rMS-RPBEl gives the (1 0 0) facet of AlTiN (space group No. 119) (slab thickness = 4.2 Å) (remark: doubtful: it includes the strain energy of another functional's geometry) a surface energy of 1.1 J/m2.
r2SCAN meta-GGA gives the (1 0 0) facet of VGe2 (space group No. 139) (slab thickness = 9.7 Å) a surface energy of 1.8 J/m2.
HSE06 hybrid DFT predicts that the (0001) surface of TaCo2Ni (space group R-3m) (12.3 Å film) (remark: doubtful: it includes the strain energy of another functional's geometry) has a surface energy of 1.1 J/m2.
MACE-MPA-0 (machine-learned potential) predicts that the (1 1 0) facet of InNiPtHf (space group No. 216) (slab thickness = 6.8 Å) has a surface energy of 1.2 J/m2.
WC gives the (11-20) facet of AlCo3 (space group No. 187) (slab thickness = 5.1 Å) (remark: doubtful: it includes the strain energy of another functional's geometry) a surface energy of 2.8 J/m2.
PET-OMat-S (machine-learned potential) predicts that the (1 0 1) facet of AgNiZr4 (space group No. 124) (slab thickness = 4.1 Å) has a surface energy of 1.5 J/m2.
Stillinger-Weber (force field) gives the (010) surface of HgZnS2 (space group Pmc21) (20.7 Å film) a surface energy of 0.6 J/m2.
r2SCAN meta-GGA predicts that the (1 1 0) facet of Al4Pd3Mn (space group No. 123) (slab thickness = 4.2 Å) has a surface energy of 1.4 J/m2.
r2SCAN+SOC predicts that the (0 1 0) facet of HgCd2SSe2 (space group No. 36) (slab thickness = 7.4 Å) (remark: doubtful: it includes the strain energy of another functional's geometry) has a surface energy of 0.3 J/m2.
PET-OMat-S (machine-learned potential) gives the (1 0 1) facet of Ag4Au5Ge (space group No. 123) (slab thickness = 5.7 Å) a surface energy of 0.7 J/m2.
WC gives the (1 0 1) facet of Ga4CuPt (space group No. 123) (slab thickness = 10.1 Å) (remark: doubtful: it includes the strain energy of another functional's geometry) a surface energy of 1.1 J/m2.
MACE-MPA-0 (machine-learned potential) gives the (11-20) facet of NiAs-type ScTe (slab thickness = 6.1 Å) a surface energy of 0.7 J/m2.
WC predicts that the (0001) surface of Mn (space group P63/mmc) (9.9 Å film) (remark: doubtful: it includes the strain energy of another functional's geometry) has a surface energy of 3.0 J/m2.
r2SCAN meta-GGA predicts that the (11-20) surface of PdNi3 (space group R-3m) (7.7 Å film) has a surface energy of 2.0 J/m2.
HSEsol predicts that the (1 1 0) facet of La2Mg (space group No. 123) (slab thickness = 10.6 Å) (remark: doubtful: it includes the strain energy of another functional's geometry) has a surface energy of 0.8 J/m2.
AM05 gives the (0 1 0) facet of NiScP (space group No. 62) (slab thickness = 7.4 Å) (remark: doubtful: it includes the strain energy of another functional's geometry) a surface energy of 2.2 J/m2.
r2SCAN meta-GGA predicts that the (110) surface of FePd2Cu (space group P4/mmm) (3.8 Å film) has a surface energy of 1.8 J/m2.
r2SCAN+SOC predicts that the (110) surface of TiPdZn2 (space group F-43m) (4.3 Å film) has a surface energy of 1.6 J/m2.
DFT (PBEsol) predicts that the (1 0 0) facet of ordered Mg0.2Cd0.4Hg0.4Se (space group No. 119) (slab thickness = 6.5 Å) has a surface energy of 0.3 J/m2.
DFT-LDA predicts that the (1 1 0) facet of ZnCo3 (space group No. 123) (slab thickness = 3.6 Å) (remark: doubtful: it includes the strain energy of another functional's geometry) has a surface energy of 2.6 J/m2.
HSE12s predicts that the (1 0 0) facet of trirutile V2WO6 (slab thickness = 4.6 Å) (remark: doubtful: it includes the strain energy of another functional's geometry) has a surface energy of 1.1 J/m2.
DFT-LDA predicts that the (1 1 0) facet of InAgAuCa (space group No. 216) (slab thickness = 4.9 Å) (remark: doubtful: it includes the strain energy of another functional's geometry) has a surface energy of 0.8 J/m2.
HSE06 hybrid DFT gives the (110) surface of CoPtNi3 (space group I4mm) (7.3 Å film) (remark: doubtful: it includes the strain energy of another functional's geometry) a surface energy of 1.5 J/m2.
HISS predicts that the (10-11) surface of CoIn (space group P6/mmm) (10.4 Å film) (remark: doubtful: it includes the strain energy of another functional's geometry) has a surface energy of 1.1 J/m2.
DFT (PBEsol) gives the (1 1 0) facet of IrMn2Si (space group No. 216) (slab thickness = 6.1 Å) (remark: doubtful) a surface energy of 2.4 J/m2.
HSE06 hybrid DFT predicts that the (1 1 0) facet of CuPd5Mg4 (space group No. 123) (slab thickness = 8.9 Å) (remark: doubtful: it includes the strain energy of another functional's geometry) has a surface energy of 1.2 J/m2.
r2SCAN meta-GGA predicts that the (10-10) facet of Na3Sr3Sb2Bi (space group No. 189) (slab thickness = 21.3 Å) has a surface energy of 0.7 J/m2.
HSE06 hybrid DFT gives the (0001) facet of Pd3Hf (space group No. 166) (slab thickness = 4.6 Å) (remark: doubtful: it includes the strain energy of another functional's geometry) a surface energy of 1.7 J/m2.
r2SCAN meta-GGA gives the (100) surface of HfO2 (space group Pmn21) (8.5 Å film) a surface energy of 2.0 J/m2.
DFT (PBEsol) predicts that the (1 0 0) facet of Ag2Pd6Pt (space group No. 12) (slab thickness = 4.1 Å) has a surface energy of 1.8 J/m2.
BLYP predicts that the (111) surface of Rb2PdI6 (space group Fm-3m) (19.1 Å film) has a surface energy of 0.0 J/m2.
DFT (PBEsol) predicts that the (001) surface of Sc3GeTe2 (space group Fddd) (6.0 Å film) has a surface energy of 1.4 J/m2.